Q: What does hybrid DFT (HSE06) give for GaTaOBr4 (space group C2)?
A: The calculated direct band gap is 2.37 eV, the calculated band gap in the presence of spin-orbit coupling is 1.90 eV and the calculated minimum vertical band gap in the presence of SOC is 2.26 eV.

Q: What does r2SCAN+rVV10 shifted to the HSE06 gap give for tetragonal Cs2Mg2SbAs (space group No. 99)?
A: The n(E ⊥ c) at 589 nm is 3.10 and the real part of the refractive index for E ∥ c at 589 nm is 2.94.

Q: What does r2SCAN+rVV10 give for Bi2AsS (space group R-3m)?
A: The electronic density of states at the Fermi level N(E_F) is 0.46 per eV per atom.

Task: estimate the r2SCAN shifted to the HSE06 gap result for tetragonal Ra2SnO4 (space group No. 139).
Answer: direct absorption onset at α = 1 μm⁻¹ 4.23 eV, calculated absorption onset relative to the band gap 0.42 eV, direct absorption onset at α = 10 μm⁻¹ 4.77 eV, absorption coefficient at 589 nm from direct transitions 0.00 per μm and maximum theoretical PV efficiency for a 0.5-micrometer-thick absorber (direct absorption only) 0.0 %

Task: estimate the DFT (r2SCAN) result for Ta2Fe (space group I4/mmm) (remark: metallic, and in good metals electrons carry most of the heat).
Answer: Pugh ratio (K/G) 2.45, v_l 4.67 km/s, shear sound velocity 2.40 km/s, average acoustic velocity 2.69 km/s, Debye temperature (Θ_D) 320 K and theoretical minimum κ_L 0.84 W m-1 K-1

Task: estimate the DFT (r2SCAN) result for Cu6AuGe2 (space group P-62m).
Answer: per-atom electron population of the occupied Ge(4p) states 3.2 and centroid of the occupied Ge 4p PDOS (E_F = 0) -4.55 eV

Task: estimate the hybrid DFT (HSE06) result for monoclinic Ba6PdP2N (space group No. 14).
Answer: calculated band-gap energy 0.00 eV

Task: estimate the r2SCAN+rVV10 result for triclinic C8H20Cl5Hg2N (space group No. 2).
Answer: calculated direct band gap 3.51 eV and calculated band gap in the presence of spin-orbit coupling 3.48 eV